Simulation summary

B3LYP-D4/C-PCM run on the third intermediate in the aqueous cleavage of the Si-N bond of Si(NH2)F2-N(SiH3)2 (a cluster model of silicon nitride) by H3PO4, 3 further explicit waters, etchant at 1 mol/L, associative path; at this point: adduct finished: interatomic distance r(Si-N) for the bond to the departing group = 1.800 Å
RPBE run on Cl at the [1-10]-tilt Σ11 (113) symmetric grain boundary in fcc Ir, solute coverage 1.17 atoms/nm² (remark: the same calculation in r2SCAN missed its lab check) finished: minimum segregation energy over all sites, relative to the most stable bulk Ir site (negative if bound) = -1.11 eV
transition-state theory on HSE06-D3(BJ)//r2SCAN+rVV10 run on amorphous SiO2 with 4.1 OH per nm², reaction C7H18NO2Si* + H* → C3H9N + C4H10O2Si* at a full inhibitor layer of (3-aminopropyl)triethoxysilane (bound by APTES + H* → SiC7H18NO2* + C2H6O; 1.4 per nm²), 1.45 nm² cell (remark: r2SCAN+rVV10 missed its lab check on layers' densities and losses; a higher saddle may lie on the way; one patch of a glass that a learned potential made; the saddle covers only part of the step; the slab has a lower form) finished: Arrhenius activation energy Ea,f of the forward step, T = 250 °C = 2.49 eV, log10 of the forward reaction rate constant in s⁻¹, T = 250 °C = -9.9, log10(k_rev/s⁻¹) at 250 °C = -5.9
scalar-relativistic CCSD(T) run on free pair of neutral hydrogen and silicon atoms, lowest-energy electronic solution found, vs. two non-interacting atoms (remark: not checked against measurements) finished: pair interaction energy at an interatomic distance of 1.2 Å = -1.857 eV
r2SCAN+rVV10 run on a rearranged form of amorphous Al2O3 with OH, after adsorbing 7.2 HCl per nm², 1.11 nm² cell (remark: a rebuilt layer, which a real surface needn't reach; from a provisional projection; one patch of a glass that a learned potential made) finished: baseline mean ICOHP per surviving Al–O back bond, prior to modification, surface Al that goes on to bond 1 added Cl = -6.05 eV, mean ICOHP of remaining aluminum–oxygen back bonds after the modification at surface Al attached to 1 added Cl = -5.41 eV
r2SCAN+rVV10 run on BCl3 on hydroxylated bixbyite In2O3(111) with 3.4 bridging OH per nm², associative (non-dissociative) adsorption at 0.56 nm⁻² finished: shortest adsorbate–surface Cl–In distance = 2.76 Å, shortest adsorbate–surface B–O distance = 1.41 Å, closest H···Cl hydrogen-bonding contact, surface O-H as donor = 2.44 Å, largest-magnitude change in B-Cl bond length on adsorption (signed) = 0.201 Å
r²SCAN run on amorphous InGaZnO4 of low density (4.75 g/cm³), O atom (bonded to 1 In and 3 Zn; 3.86 Å from the defect) at interstitial H (charge -1; as a hydroxyl; nearest metals Zn at 2.4 Å, In at 2.5 Å, Zn at 2.5 Å, Zn at 2.9 Å and Ga at 3.1 Å) (remark: such values missed their lab check; a learned potential made the glass; metals trap two of the electrons, and in HSE06 such forms are almost never as stable as charge +1) finished: C_Q(¹⁷O) = -3.63 MHz, electric field gradient asymmetry parameter = 0.62
GGA-PBEsol run on H-covered Si(001)-2×1, band of the wag of GeH2 bonded to two Si (mixed with the twist of GeH2 bonded to two Si; one mode per cell) at the reacting site before the step H* + H* → H2(g) (with one atom from each of two neighbouring top atoms that aren't dimerised (SiH-H and GeH-H); each site atom also has an outer H), 2.4 nm² cell (remark: not checked against measurements) finished: infrared intensity I⊥ (per cell, field perpendicular to the surface plane) = 0.0 km/mol
r²SCAN run on amorphous In-Zn mixed oxide with a molar In-to-Zn ratio of 1:3, O atom (bonded to 1 In and 3 Zn; 3.29 Å from the defect) at an O vacancy (charge +2; the missing O was bonded to 2 In and 2 Zn; nearest metals In at 2.2 Å, Zn at 2.5 Å, Zn at 2.5 Å, In at 2.7 Å and In at 3.2 Å) (remark: not checked against measurements; a learned potential made the glass; without the cell's charged background, about 0.2 eV higher per unit of positive charge; with the core hole its sign may differ) finished: O 1s XPS binding energy shift (initial-state approximation) referenced to the mean of all O sites in the defect-free film = -0.10 eV, O 1s BE shift (initial state only, same atom, defective minus pristine) = -0.05 eV
PBE0-D3(BJ) on r2SCAN+rVV10 geometries run on P-doped amorphous SiO2 (PSG) with eight Si atoms for every P atom (simulation cell Si32P4O74), one CO2 molecule, single-cell bottleneck in a ring containing 12 silicon and 12 oxygen atoms, center-to-nearest-atom distance 2.03 Å in the pristine glass, closest approach 2.42 Å between C and O (remark: not checked against measurements; the glass is a bond-switching model) finished: percolation barrier for permeation through the glass, measured from the free gas = 0.62 eV, migration energy Em (deepest site to the peak of the lowest-barrier path across the glass) = 1.04 eV
HSE run on rhombohedral Zr3O in R-3c, rhombohedral, r²SCAN geometry finished: areal ballistic conductance for transport normal to the (0001) plane = 0.282 ×10¹⁵ S/m², areal ballistic conductance for transport normal to the (10-10) plane = 0.149 ×10¹⁵ S/m², areal ballistic conductance for transport normal to the (11-20) plane = 0.146 ×10¹⁵ S/m², areal ballistic conductance for transport normal to the (10-11) plane = 0.168 ×10¹⁵ S/m²
rev-vdW-DF2 run on CH3C adlayer on Si-terminated C54-TiSi2(111), surface cell area 1.36 nm² (remark: not checked against measurements) finished: mean energy of formation per adsorbate from CH4(g) and H2(g) at 0.7 per nm² = 1.86 eV, mean energy of formation per adsorbate from CH4(g) and H2(g) at 2.9 per nm² = 1.82 eV, mean energy of formation per adsorbate from CH4(g) and H2(g) at 4.4 per nm² = 1.79 eV, mean energy of formation per adsorbate from CH4(g) and H2(g) at 8.8 per nm² = 2.11 eV
B2GP-PLYP-D3(BJ)//ωB97X-D3(BJ) run on the gas-phase dissociative ionization e⁻ + RuO3F2 → RuO2F2⁺ + O + 2 e⁻ (remark: not checked against measurements; spin-contaminated) finished: thermochemical onset at 0 K = 12.08 eV
HSE06 ΔSCF run on film of SiO2 on (001) Si0.75Ge0.25 fully strained to Si, O atom (bonded to 1 Si at 1.53 Å; 0.0 Å from the defect's centre; 5.4 Å into the amorphous SiO2 from the interface) at an O dangling bond (backed by one Si) (charge -1; 5.5 Å into the amorphous SiO2 from the interface) in a stack (remark: atoms' shifts narrowly missed their lab check; one small model of the interface; the alloy is an ordered stand-in) finished: O 1s binding energy shift with respect to the same atom without the defect = -5.26 eV
ωB97M-V//ωB97X-D3(BJ) run on gas-phase dissociation BCl2(NEtMe)⁺ → BCl2⁺ + NEtMe (remark: not checked against measurements) finished: dissociation energy D_0 = 3.62 eV
GGA-PBEsol run on orthorhombic HfSi in Pnma, orthorhombic, oxygen displaced off-center from the silicon lattice site (remark: not checked against measurements) finished: ΔEf relative to the most stable O site (Hf-rich limit set by E_f = 0 for a native defect) = 0.00 eV, ΔEf relative to the most stable O site (Si-rich limit set by E_f = 0 for a native defect) = 1.23 eV, formation energy above that of the most favorable O site, for chemical potentials at the middle of their allowed range = 0.00 eV
PBEsol on r2SCAN geometries run on La-for-Ta substitution in amorphous Ta4N5, mean value over the sites sampled (remark: not checked against measurements; a learned potential made the glass; sites were chosen for an easy hop of the host's atom) finished: migration energy for exchange with a neighbouring Ta vacancy = 1.27 eV
r2SCAN+rVV10 run on short-circuited TiN(111)/Pca2_1-Hf0.5Zr0.5O2(001)/TiN(111) heterostructure with each electrode terminated by its Ti plane, 8 cation planes thick, ordered alloy, rock-salt TiN strained to fit the film, abrupt single-domain model, polarization counted from cubic fluorite, with Ti in place of all the outermost cations at its top interface, polarized toward the top interface, at the interface that the polarization points away from (remark: not checked against measurements; the film became distorted at an interface) finished: out-of-plane separation Δz between the film's outermost cations and the electrode's terminating plane = 2.77 Å, buckling of the interfacial electrode plane = 0.17 Å, QTAIM charge per unit area on the closer half of the electrode = 6.13 e/nm², mean Bader charge q_Bader of the film's outermost O = -1.40 e, greatest out-of-plane protrusion of the film's O atoms past its interfacial cation layer = 1.67 Å
r²SCAN run on wurtzite AlN in P63mc, hexagonal, aluminum-site vacancy paired with a magnesium atom occupying an aluminum lattice site, ground-state configuration in each charge state (remark: the spin is unsure; not checked against measurements) finished: V_rel (q = 0) = 10.3 Å³, dE_f/dε for biaxial strain in the (001) plane, tension positive, q = 0 = -241 meV/%, lowest slope of formation energy vs. tensile strain among defect orientations, uniaxial stress along [100], charge 0 = -87 meV/%, dE_f/dε for uniaxial stress ∥ [100] (ε > 0 in tension, q = 0, max. over orientations) = -85 meV/%
ωB97M-V/SMD//B3LYP-D4 run on third intermediate in the aqueous cleavage of the Si-N bond of Si(NH2)(OH)2-N(SiH3)2 (a cluster model of silicon nitride) by acid hydrolysis with H3O⁺, 3 further explicit waters, etchant at 1 mol/L, associative path; at this point: adduct finished: WBI(Si–N_leaving) = 0.44, IAO net charge q(Si) of the central atom = 1.83 e, IAO charge q(N) of the leaving atom = -1.09 e
r2SCAN + defect scattering theory run on orthorhombic HfSi2 in Cmcm, orthorhombic, oxygen displaced off-center from the hafnium lattice site (remark: not checked against measurements) finished: Tr(Δρ0)/(3c) (c → 0) = 101 μΩ cm per at.%, residual resistivity increase per at.% of defects along [100], dilute limit = 74.0 μΩ cm per at.%, b-axis residual resistivity per atomic percent in the dilute limit = 171 μΩ cm per at.%, specific residual resistivity along the c axis (dilute limit) = 57.1 μΩ cm per at.%
ωB97X-D3(BJ) run on formation of MoO(OH)Cl3 from MoO2Cl2 and HCl via gas-phase addition finished: interatomic distance of the former H–Cl bond in the product = 3.17 Å, BO_Mayer(H–Cl) of the broken bond in the product = 0.00, length of the newly formed Mo–Cl bond in the product = 2.29 Å, Mayer's bond order for the new molybdenum-chlorine bond in the reaction product = 1.02, length of the newly formed H–O bond in the product = 0.97 Å, Mayer's bond order for the new hydrogen-oxygen bond in the reaction product = 0.93
DFT-LDA run on rutile-type TiO2 with 1 Sn substituted for Ti per 8 formula units, (110)-oriented single-domain C2/m film, biaxial misfit strain um = 0%, parent rutile axes ordered a ≤ b, 0 K, fixed-strain boundary conditions (remark: the same calculation in r2SCAN+rVV10 missed its lab check; undoped rutile TiO2 comes out much too soft) finished: Tr(ε_static)/3 = 343, static k value in the film thickness direction = 188, static dielectric constant along a = 417, static dielectric constant along b = 417, c-axis static κ = 195
transition-state theory on RPBE with r2SCAN+rVV10's prefactor run on single Cu adatom on the W(110) surface alloy with 25 at.% Ga in the outermost layer (remark: not checked against measurements; the added element's arrangement is assumed; the prefactor is assumed, and may be tenfold off) finished: kex per path, adatom ↔ surface atom (T = 25 °C) = 0.0036 s⁻¹, kex per path, adatom ↔ surface atom (T = 100 °C) = 3.1 s⁻¹, kex per path, adatom ↔ surface atom (T = 250 °C) = 7000 s⁻¹, kex per path, adatom ↔ surface atom (T = 400 °C) = 500000 s⁻¹
HSE06 ΔSCF on r2SCAN+rVV10 geometries run on hydroxylated monoclinic HfO2(-111), with 2.3 terminal OH and 2.3 bridging OH per nm², surface Hf atom (bonded to 6 O, and to O of the adsorbate; 1.8 Å below the adsorbate-free surface's top heavy atom) beside intact adsorbed CF3COOH, coverage 0.76 per nm² (remark: its lab check passed, but had no case like this; at best metastable, as a reacted form is lower; a bond of the surface opens; less sure for a transition metal in a compound) finished: XPS chemical shift of Hf 4f7/2 from the substrate component = 0.23 eV
ωB97M-V//ωB97X-D3(BJ) run on the gas-phase dissociation IBr → I + Br (remark: not checked against measurements) finished: energy required to break the bond at T = 0 K = 1.60 eV
RPBE ΔSCF on r2SCAN+rVV10 geometries run on CoSi2(111) (bare, Si-Co-Si termination), C atom (bonded to 3 H and N; C-N 1.45 Å; one of 2 alike) of intact adsorbed Ta(NMe2)5, adsorbate coverage of 0.91 per nm² (remark: its lab check passed, but had no case like this; at best metastable, as a reacted form is lower; the hole is probably overscreened in this small cell; a charge-transfer final state, so the main line may lie higher) finished: C 1s core-level binding energy relative to EF (calibrated against one experimental peak) = 286.71 eV
r2SCAN+rVV10 run on restructured clean β-Ga2O3(010) after a surface uptake of 15.3 HCl nm⁻², 1.37 nm² surface cell (remark: a rebuilt layer, which a real surface needn't reach) finished: total number of ruptured back bonds in the cell = 20
TASK run on full-Heusler LiIrGa2 (remark: not checked against measurements) finished: ρλ at constant λ = 8.43 ×10⁻¹⁶ Ω m²
ωB97M-V//ωB97X-D3(BJ) run on H⁻ formation from gas-phase MoHCl⁻ by neutral loss of MoCl (remark: not checked against measurements) finished: dissociation energy D_0 = 3.46 eV
B2GP-PLYP-D3(BJ)//ωB97X-D3(BJ) run on gas-phase ion-pair dissociation e⁻ + CClBr2I → CBr2I⁺ + Cl⁻ + e⁻ (remark: not checked against measurements) finished: thermochemical onset at 0 K = 6.90 eV
HSE run on oxygen interstitial defect in amorphous In-Ga-Zn oxide of metal composition In:Ga:Zn = 1:3:6, at a site where it rests at charge 0 as a peroxide ion, with O bonded to Zn at 1.92 Å, Zn at 1.95 Å, Zn at 2.24 Å, and O bonded to Zn at 1.98 Å, Zn at 2.10 Å, Fermi level at the conduction band minimum, against ½O2 (remark: a learned potential made the glass; not checked against measurements, and a related check on crystals missed; one site in one model; includes a lasting rearrangement of the glass) finished: formation energy in charge state -2 = -0.99 eV